Simulation summary

compound	space group	system	method	remark	result	experiment
Al2ScB6	P6/mmm	-	DFT-HSE06	-	density of states within about 0.4 eV of the Fermi energy 0.136 states/eV per atom	-
SnSrP2O8	C2/m	point defect Ti_P, 1 in 6	DFT-r2SCAN	-	theoretical width of the largest electronic gap close to EF 3.737 eV; theoretical energy of the lowest unoccupied state relative to the highest occupied state 0.977 eV	undoped SnSrP2O8 (phase not stated): optical gap 3.76 eV (UV absorption edge, UV-Vis absorption)
(100) MoV2O6 surface	P42/mnm	4.7 Å film	r2SCAN+rVV10	doubtful: it includes the strain energy of another functional's geometry	γ_surf 1.43 J/m²	-
Al9CoMo2	P1	neutral point defect V_Al (site 1 of 5), 36-atom cell	DFT (LDA)	-	density of states within about 0.4 eV of the Fermi energy 0.523 states/eV per atom	-
(001) RhTi2 surface	I4/mmm	9.7 Å film	vdW-DF-C09	doubtful: it includes the strain energy of another functional's geometry	γ_surf 3.20 J/m²	-
CrV2S6	C2/m	sheet, 1 layer	GAM	doubtful: it includes the strain energy of another functional's geometry	formation energy from the elements -0.34 eV atom⁻¹	-
(11-20) MoBaF6 surface	R-3m	7.5 Å film	DFT-PBEsol	-	magnetic moment per atom 0.25 μ_B/atom	-
SnCdK2	Cmcm	point defect Sb_Cd, 1 in 8	DFT-r2SCAN	-	a 10.83 Å; lattice constant b 8.565 Å; unit-cell parameter c 6.496 Å; mean dopant–neighbour distance over the 2 closest atoms 3.048 Å; relative change in mean atomic volume -0.612 %	-
(001) In2AuBa8 surface	C2/m	15.1 Å film	vdW-DF2	doubtful: it includes the strain energy of another functional's geometry	γ_surf 0.69 J/m²	-
(100) Al2Cu2Ag surface	P4/mbm	7.1 Å film	DFT-HSE06	-	density of states within about 0.2 eV of the Fermi energy 0.185 states/eV per atom	-
ordered Rb0.2K0.8F	-	(110) film, about 11 Å thick ({321} on the underlying cubic axes), with Cs for the outermost K	DFT-HSE06	-	theoretical lowest direct band-gap energy E_dir 5.858 eV	-
TaTi2HfN4	Pmm2	neutral point defect Ti_Ta, 32-atom cell, from the pure elements	WC	doubtful: it includes the strain energy of another functional's geometry	E_f -1.02 eV	-